Task: estimate the DFT (LDA) result for GeO$_{8}$SiZr$_{2}$ (I-4).
Answer: theoretical smallest direct gap 4.275 eV